DFT results

Q: What does HSE06 give for Ga2Al5As5Sb2 (space group R3m)?
A: The computed minimum direct energy gap is 1.125 eV and the harmonic average of the effective mass of holes over crystal directions is 0.213 m0.

Task: estimate the PBEsol result for Hf2CuIn (space group P4/mmm, #123).
Answer: atomic volume 18 Å^3/atom